| Crystal | Symmetry | Method | Remark | net magnetization [μB per atom] |
|---|---|---|---|---|
| Pt3Cu2 | P3m1 | r²SCAN | - | 0.00 |
| CsRu4Ga2Sb2 | No. 123 | GGA-PBEsol | - | 0.00 |
| monoclinic V2O3 | - | HSE | - | 0.00 |
| CsCo3Ge4 | R-3m | r2SCAN+rVV10 | the magnetic order is undecided | 0.06 |
| Cd2GeS4 | No. 82 | HSE06+D3 | - | 0.00 |
| AlHfTe | No. 129 | r²SCAN | - | 0.00 |
| SrLu5Al5SiO18 | P21 | r²SCAN | - | 0.00 |
| Mg2MnN2 | No. 12 | r2SCAN+rVV10 | - | 0.00 |
| SrZn13S14 | No. 143 | r2SCANh | - | 0.00 |
| Ta3Co10Ni2Ge | No. 69 | r²SCAN | the magnetic order is undecided | 0.43 |
| Mg2RhPd | No. 225 | r²SCAN | - | 0.00 |
| NiHfTiO5 | No. 62 | r2SCAN+U | - | 0.00 |
| ZnMnTeO6 | No. 102 | r2SCAN+U | - | 0.33 |
| La6GeTe7 | P21 | r2SCAN+rVV10 | - | 0.00 |
| Cs2Mo3Re3Sb3Se3 | P-6 | r2SCAN+rVV10 | - | 0.00 |
| GeS | No. 26 | r²SCAN | - | 0.00 |